Simulation summary

crystal & symmetry & system & method & remark & electron effective mass [m_e] \\
\hline
Y$_2$C$_3$N$_6$ & C2/m, no. 12 & - & r²SCAN & - & 0.80 \\
Ba2Sr2SbBiO & I4mm & 1 + 1 superlattice & r²SCAN & - & 0.26 \\
Rb$_2$Pt$_3$Se$_2$S$_2$ & Fmm2, no. 42 & (1,1) superlattice & r²SCAN & - & 0.78 \\
HfTiGe$_2$O$_8$ & I$\bar{4}$, no. 82 & (1,1) superlattice & WC & doubtful & 5.93 \\
CsRb$_3$Pt$_2$Bi$_2$Sb$_2$ & Amm2, no. 38 & (1,1) superlattice & GGA-PBEsol & - & 0.15 \\
CuBSeS & I2$_1$2$_1$2$_1$, no. 24 & (1,1) superlattice & TASK & doubtful & 0.41 \\
LiLa2AuO2TeS & Pm & 2 + 2 superlattice & r²SCAN & - & 0.45 \\
Li$_3$AgH$_4$S$_4$ & P2, no. 3 & - & GGA-PBEsol & - & 0.45 \\
RbKO2 & C2/m & 2 + 2 superlattice & GGA-PBEsol & - & 1.01 \\
A-type lutetium sesquioxide & - & - & r²SCAN & - & 0.42 \\
wolframite-type scandium orthoniobate & P2/c, no. 13 & - & DFT-LDA & - & 1.62 \\
Ca$_2$SiGeO$_6$ & Fm$\bar{3}$m, no. 225 & (1,1) superlattice & DFT-LDA & - & 0.34 \\
K$_2$ZrTiO$_6$ & Cm, no. 8 & (1,1) superlattice & HSE & - & 1.49 \\
Na$_2$GeO$_3$ (sodium metagermanate) & Cmc2$_1$, no. 36 & - & DFT-LDA & - & 0.41 \\
Cu$_2$AlGaO$_4$ & P$\bar{3}$m1, no. 164 & (1,1) superlattice & WC & - & 0.53 \\
ScSF & P4/nmm & - & DFT-LDA & - & 0.46 \\
Cu$_2$C$_2$N$_2$SeS & Pm, no. 6 & (3,3) superlattice & revTPSS & - & 0.48 \\
MgZnC & P4/nmm & 1 + 1 superlattice & DFT-LDA & - & 0.34 \\
rhombohedral perovskite cesium triiodogermanate & - & - & optB86b-vdW & doubtful: the k-mesh, or the interpolation on it, may be too coarse & 0.24 \\
NaRhSe$_2$ & R$\bar{3}$m, no. 166 & - & BEEF-vdW & - & 0.28 \\
AlGaS$_2$Te & Pmm2, no. 25 & (2,2) superlattice & r²SCAN & doubtful & 0.52 \\
Cs$_2$Zn$_2$AsP & P$\bar{6}$m2, no. 187 & (1,1) superlattice & r²SCAN & - & 0.37 \\
Ca$_2$Mg$_2$TaNbN$_6$ & C2, no. 5 & (1,1) superlattice & r²SCAN & - & 0.61 \\
CaMgSn2O6 & Amm2 & 1 + 1 superlattice & TPSS & - & 0.27 \\